Computed values

Within LDA, the (11-20) surface plane of F6KPt (space group R-3) (3.7 Å thick film) is found to have a DOS within ~0.2 eV of EF of 1.667 states/eV per atom.
Ag7Cu3 (space group P4/mmm) was studied in r²SCAN, where its DOS within ~0.2 eV of EF equals 0.279 states/eV per atom.
The (110) surface of AgSn (space group I4/m) (15.0 Å film) was studied in LDA, where its DOS within ~0.2 eV of EF equals 0.383 states/eV per atom.
Within r²SCAN, the (010) surface plane of CoSi2Zr2 (space group C2/m) (3.8 Å thick film) is found to have a DOS within ~0.2 eV of EF of 0.987 states/eV per atom.
Within r2SCAN+rVV10, Ga5Ni4Ru (space group P4/mmm) is found to have a DOS within ~0.2 eV of EF of 0.462 states/eV per atom.
Within r²SCAN, the (110) surface plane of Ag4Al (space group I4/m) (4.5 Å thick film) (remark: doubtful) is found to have a DOS within ~0.2 eV of EF of 0.302 states/eV per atom.
The (100) surface plane of BaGa3Pt (space group I4mm) (11.2 Å thick film) was studied in HSE06, where its DOS within ~0.2 eV of EF equals 0.512 states/eV per atom.
A thin (101)-oriented layer of HgTi (thickness ≈ 14 Å, Pd substituted for the outermost Hg) was studied in HSE12, where its DOS within ~0.2 eV of EF equals 0.319 states/eV per atom, its spin polarisation in the vicinity of the Fermi level equals 3.62 % and its maximum atom-resolved spin moment equals 1.627 μ_B.
Within HSE06, the (010) surface of LaSc2Ga4 (space group Immm) (8.3 Å film) is found to have a DOS within ~0.2 eV of EF of 0.668 states/eV per atom.
The (001) surface plane of Au4Y (space group C2/m) (9.4 Å thick film) was studied in r²SCAN, where its DOS within ~0.2 eV of EF equals 0.323 states/eV per atom.
Cr2Pd2C (space group R-3m) was studied in HSE06, where its DOS within ~0.2 eV of EF equals 0.674 states/eV per atom.
The (10-10) surface of MgFe2 (space group P63/mmc) (8.3 Å film) was studied in r²SCAN, where its DOS within ~0.2 eV of EF equals 0.666 states/eV per atom, its spin polarisation in the vicinity of the Fermi level equals -55.88 % and its maximum atom-resolved spin moment equals 2.998 μ_B.
Within WC, the (110) surface plane of AlIr2Zn (space group Fm-3m) (6.3 Å thick film) (remark: doubtful) is found to have a DOS within ~0.2 eV of EF of 0.716 states/eV per atom.
The (001) surface plane of AlCo2Cu2 (space group I4/mmm) (7.1 Å thick film) was studied in PBEsol, where its DOS within ~0.2 eV of EF equals 1.231 states/eV per atom, its spin polarisation in the vicinity of the Fermi level equals -72.57 %, its maximum atom-resolved spin moment equals 0.756 μ_B, its magnetocrystalline anisotropy energy E_MCA (positive favors an easy axis) equals -0.156 meV/atom, its MCA energy per film area (positive: easy axis, negative: easy plane) equals -1.592 mJ/m² and its orbital contribution to the magnetic moment of the most magnetic element equals 0.033 μ_B.
Ag2Ca3 (space group P4/mbm) was studied in HSE12s, where its DOS within ~0.2 eV of EF equals 0.672 states/eV per atom.
AlCaCuZn (space group R3m) was studied in BLYP, where its DOS within ~0.2 eV of EF equals 0.435 states/eV per atom and its average vF equals 6.530 10⁵ m/s.
Within PBEsol, the (11-20) surface of KRhF6 (space group R-3) (11.2 Å film) is found to have a DOS within ~0.2 eV of EF of 0.897 states/eV per atom, a spin polarisation in the vicinity of the Fermi level of -99.99 % and a maximum atom-resolved spin moment of 1.048 μ_B.
Within optB88-vdW, the (100) surface plane of Ni3Pt (space group I4/mmm) (5.4 Å thick film) is found to have a DOS within ~0.2 eV of EF of 1.630 states/eV per atom, a spin polarisation in the vicinity of the Fermi level of -63.17 % and a maximum atom-resolved spin moment of 0.756 μ_B.
Cu2SnTe3 (space group Imm2) was studied in LDA, where its DOS within ~0.2 eV of EF equals 0.152 states/eV per atom.
Within HSE06, the (101) surface plane of Al4FeMn (space group P4/mmm) (5.6 Å thick film) is found to have a DOS within ~0.2 eV of EF of 0.414 states/eV per atom, a spin polarisation in the vicinity of the Fermi level of -36.18 % and a maximum atom-resolved spin moment of 3.774 μ_B.
Within r2SCAN+SOC, the (001) surface plane of BaCa2Sn (space group Cmcm) (9.0 Å thick film) is found to have a DOS within ~0.2 eV of EF of 1.140 states/eV per atom.
Within rev-vdW-DF2, the (010) surface of ZrPd2Si2 (space group Cmc21) (22.4 Å film) is found to have a DOS within ~0.2 eV of EF of 0.453 states/eV per atom.
The (110) surface plane of AsO4Pd (space group I41md) (9.2 Å thick film) was studied in r²SCAN, where its DOS within ~0.2 eV of EF equals 0.346 states/eV per atom.
Within r²SCAN, the (100) surface plane of PdSr2 (space group I4/mcm) (3.7 Å thick film) is found to have a DOS within ~0.2 eV of EF of 0.556 states/eV per atom.
The (100) surface plane of MoTa5 (space group C2/m) (9.8 Å thick film) was studied in r2SCAN+SOC, where its DOS within ~0.2 eV of EF equals 0.932 states/eV per atom.
The (100) surface of VPt7 (space group I4/mmm) (5.8 Å film) was studied in r²SCAN, where its DOS within ~0.2 eV of EF equals 1.150 states/eV per atom, its spin polarisation in the vicinity of the Fermi level equals 21.49 % and its maximum atom-resolved spin moment equals 1.916 μ_B.
Within r²SCAN, the (100) surface plane of Au4Cu (space group I4/m) (12.8 Å thick film) is found to have a DOS within ~0.2 eV of EF of 0.251 states/eV per atom.
Within r²SCAN, NiSb2Sn (space group P3m1) is found to have a DOS within ~0.2 eV of EF of 0.505 states/eV per atom and an average vF of 6.101 10⁵ m/s.
Within r2SCAN+SOC, the (010) surface of Sc6PtCu5 (space group Cmmm) (13.6 Å film) is found to have a DOS within ~0.2 eV of EF of 0.737 states/eV per atom.
The (110) surface plane of AuCaLaPd (space group F-43m) (12.7 Å thick film) was studied in WC (remark: doubtful), where its DOS within ~0.2 eV of EF equals 0.755 states/eV per atom.
The (110) surface of TiNiAg (space group I4mm) (6.7 Å film) was studied in r²SCAN, where its DOS within ~0.2 eV of EF equals 0.723 states/eV per atom.
The (0001) surface plane of Rh3Ta (space group P63/mmc) (8.8 Å thick film) was studied in r²SCAN, where its DOS within ~0.2 eV of EF equals 1.184 states/eV per atom.